Calculated properties

crystal  space group  case  method  remark  result
CNH on Si-terminated Mo3Si(110)  -  -  rev-vdW-DF2  this method missed its lab check  formation energy E_f with respect to gaseous CH4, NH3 and H2 2.07 eV
an isolated pair of neutral K and Ag atoms  -  lowest electronic state found  scalar-relativistic r²SCAN  -  E_HOMO at R = 1.2 Å -3.55 eV; E_HOMO at R = 1.3 Å -3.46 eV; E_HOMO at R = 1.4 Å -3.43 eV; E_HOMO at R = 1.5 Å -3.43 eV; E_HOMO at R = 1.6 Å -3.47 eV; E_HOMO at R = 1.8 Å -3.57 eV
O-deficient site (V_O) with added S close to the a-HfO2/a-InGaZnO4 interface  -  distance from interface 1 into the amorphous InGaZnO4: 0.8 Å  DFT-r2SCAN  one site in one model; the glass itself may hold the carrier; the passivant doesn't stay bonded at the defect; includes a wider rearrangement of the stack; the same calculation in HSE06 missed its lab check  Et − Ev (+4/+2), a-InGaZnO4 1.42 eV
one Ir adatom on Si(111):H (one H on each surface Si)  -  any adsorbate–surface reaction included  HSE06+D3(BJ)//r²SCAN+rVV10  the same calculation in r2SCAN+rVV10 missed its lab check; it reacts with the surface, and a lower structure may well be missing  single-atom adsorption strength relative to the gas-phase atom (higher = more strongly bound) 4.82 eV
melt-quenched amorphous InGaZnO4 (quench rate 270 K/ps)  -  O atom (of those within 4 Å) whose 1s level changes most at an O vacancy (charge +2)  r²SCAN with half a core hole  such values missed their lab check; a learned potential made the glass; some sites aren't minima in HSE06; some sites include a lasting rearrangement of the glass  average oxygen K-edge X-ray absorption threshold of 16 sites, taken where the cross section reaches 0.25 Mb with 1 eV broadening and calibration against the measured peak of ZnO 531.82 eV; 16-site minimum of the O K-shell photoabsorption threshold Eth (0.25 Mb crossing, 1 eV smearing, calibrated to the experimental ZnO peak position) 530.31 eV; O K-edge XAS leading-edge position at a cross section of 0.25 Mb, maximum over 16 absorbing sites, with 1 eV broadening and energies calibrated to the measured ZnO peak 532.87 eV; variability (1 SD) of the O K-edge absorption threshold across 16 sites 0.77 eV; average O K-edge NEXAFS onset energy (3 sites each bonded to 1 In and 2 Ga, 0.25 Mb cross-section criterion, 1 eV broadening, aligned using the experimental ZnO peak) 532.40 eV; mean O K-edge absorption onset over the 4 sites bonded to 1 In, 1 Ga and 2 Zn (cross-section threshold 0.25 Mb, 1 eV broadening, calibrated to the measured ZnO peak) 531.95 eV
BN  F-43m, no. 216  Al–vacancy pair moving on the B sublattice, path: the lowest for long-range travel, charge -3  DFT-r2SCAN  a rival form or path lies close; not checked against measurements  ΔVm (> 0 if the migration barrier rises under compression) 0.3 Å³; dE_m/dε for in-plane biaxial strain, (001) plane (ε > 0 in tension, min. over orientations) -117 meV/%; rate of change of the diffusion barrier with equibiaxial tensile strain in the (001) plane, highest value over orientations 176 meV/%; minimum strain derivative of the migration barrier over orientations, uniaxial stress along [110] (tensile strain positive) -86 meV/%; (∂Em/∂ε)_max over orientations, uniaxial stress along [110], tension positive 101 meV/%
SiH2(NMe2)2 adsorbed on β-Si3N4(0001) with 6.0 NH2 and 6.0 NH per nm²  -  molecularly adsorbed at 0.67 per nm²  r²SCAN+rVV10  -  closest nonbonded H···H contact between adsorbate and surface 2.30 Å
wurtzite Al0.67Sc0.33N with 8.33% La on the cation sublattice  -  film orientation (0001), -1% biaxial strain, single quasi-random Al28Sc16La4N48 supercell, lowest unconstrained path located for switching 48 formula units  HSE06 on r²SCAN+rVV10 geometries  -  calculated VBM–CBM gap (at the transition state) 3.6 eV